DFT results

Q: What does DFT-PBEsol give for ScPtCuGa (F-43m)?
A: The density of states within about 0.2 eV of the Fermi energy is 0.480 states/eV per atom and the mean Fermi velocity ⟨vF⟩ is 5.561 10⁵ m/s.

Q: What does hybrid DFT (HSE06) give for rhombohedral As1 In1 P1 Sb1 (R3m)?
A: The density of states within about 0.2 eV of the Fermi energy is 0.063 states/eV per atom.